DFT results

With PBEsol on r²SCAN+rVV10 geometries, we obtain for anatase-type TiO<sub>2</sub> with Ti-site co-doping by 2 Y and 1 Mo per 16 formula units (most favorable arrangement found, P1 symmetry, no external stress, a ≤ b in the ideal anatase frame) (remark: not checked against measurements) a mean Y Born charge Z* parallel to a of 3.95 e, an average Born effective charge of Y along the b axis of 4.42 e, a site-averaged BEC of Y along c of 4.44 e, a mean O Born charge Z* parallel to a of -3.02 e, an average Born effective charge of O along the b axis of -2.98 e and a site-averaged BEC of O along c of -2.66 e.